- HfO2 (Pca21), Ti on Hf's site next to interstitial H, charge -2, spin 1/2, about C1 symmetry, nucleus: H with 3 Hf at 1.95 to 2.54 Å and 2 O at 2.12 to 2.14 Å, part of the defect, 2.62 Å from the atom with the most spin: PBEsol on HSE06 geometries (remark: the electron may be partly the host's own) isotropic ¹H hyperfine coupling a -2.24 MHz, axial ¹H hyperfine coupling b (A∥ = a + 2b) 4.79 MHz, net spin on the atom (in its Voronoi cell) 0.011 electrons
- hexagonal La2O3 (P-3m1), Al on La's site next to interstitial H, charge 0, spin 1/2, about C1 symmetry, nucleus: H with 1 O at 0.98 Å and 3 La at 2.69 to 2.92 Å, part of the defect, 2.69 Å from the atom with the most spin: HSE06 (remark: this charge is never the stable one; the cell is far too small for this state) isotropic ¹H hyperfine coupling a 0.23 MHz, axial ¹H hyperfine coupling b (A∥ = a + 2b) 0.80 MHz, net spin on the atom (in its Voronoi cell) 0.003 electrons
- zinc-blende GaP (F-43m), Si on Ga's site next to interstitial H, charge +1, spin 1/2, about C3v symmetry, nucleus: H with 1 P at 1.62 Å and 1 Si at 1.63 Å, part of the defect, 1.62 Å from the atom with the most spin: r2SCAN on HSE06 geometries (remark: this charge is never the stable one) isotropic ¹H hyperfine coupling a -67.6 MHz, axial ¹H hyperfine coupling b (A∥ = a + 2b) 26.9 MHz, net spin on the atom (in its Voronoi cell) 0.145 electrons
- zinc-blende indium phosphide (F-43m), H_{i}–Va_{In} complex, charge -1, spin 1/2, about Cs symmetry, nucleus: H with 1 P at 1.42 Å, part of the defect, 3.41 Å from the atom with the most spin: PBEsol on HSE06 geometries isotropic ¹H hyperfine coupling a 0.30 MHz, axial ¹H hyperfine coupling b (A∥ = a + 2b) 1.42 MHz, net spin on the atom (in its Voronoi cell) 0.011 electrons
- C-type yttria, H_{i}–Ge_{Y} complex, charge -1, spin 1/2, on the Y site with 6 O at a mean 2.28 Å, about C1 symmetry, nucleus: H with 1 O at 0.99 Å and 2 Y at 2.65 to 2.75 Å, part of the defect, 2.24 Å from the atom with the most spin: HSE06 (remark: this charge is never the stable one) isotropic ¹H hyperfine coupling a -4.15 MHz, axial ¹H hyperfine coupling b (A∥ = a + 2b) 16.8 MHz, net spin on the atom (in its Voronoi cell) 0.144 electrons, net p spin on the atom (in its PAW sphere) 0.009 electrons
- α-aluminum oxide, H_{i}–Zr_{Al} complex, charge +1, spin 1/2, about C1 symmetry, nucleus: H with 1 O at 1.59 Å and 1 Zr at 1.93 Å, part of the defect and with the most spin: PBEsol on HSE06 geometries (remark: this charge is never the stable one) isotropic ¹H hyperfine coupling a 914 MHz, axial ¹H hyperfine coupling b (A∥ = a + 2b) 12.4 MHz, net spin on the atom (in its Voronoi cell) 0.489 electrons